{"formula": "SbNbO4", "sg": "P21/c", "xc": "DFT-PBEsol", "highest zone-centre vibration of the computed cell [cm⁻¹]": 860.0}
{"formula": "LaY2Cu3O6", "sg": "C2/m", "xc": "DFT (r2SCAN)", "highest zone-centre vibration of the computed cell [cm⁻¹]": 672.7, "energy of mixing from LaCuO2 and YCuO2 in the R-3m structure [meV/atom]": 9.261}
{"formula": "Y3GeTeSe", "sg": "C2", "xc": "SevenNet-l3i5 (machine-learned potential)", "highest zone-centre vibration of the computed cell [cm⁻¹]": 201.4, "energy of mixing from Y3GeTe2 and Y3GeSe2 in the Immm structure [meV/atom]": 12.28}
{"formula": "C16 Zr2Ni", "sg": "I4/mcm", "xc": "PET-OMat-S (machine-learned potential)", "highest zone-centre vibration of the computed cell [cm⁻¹]": 205.8}
{"formula": "zincblende CdO", "xc": "DFT-PBEsol", "highest zone-centre vibration of the computed cell [cm⁻¹]": 456.7}
{"formula": "Ba2Sb", "sg": "I4/mmm", "xc": "DFT (r2SCAN)", "highest zone-centre vibration of the computed cell [cm⁻¹]": 110.3}
{"formula": "KRbAsOF5", "sg": "Imm2", "xc": "DFT (r2SCAN)", "highest zone-centre vibration of the computed cell [cm⁻¹]": 873.4, "energy of mixing from Rb2AsOF5 and K2AsOF5 in the I4mm structure [meV/atom]": 4.179}
{"formula": "Sr2CaSnO", "sg": "P4/mmm", "xc": "DFT-PBEsol", "highest zone-centre vibration of the computed cell [cm⁻¹]": 347.7}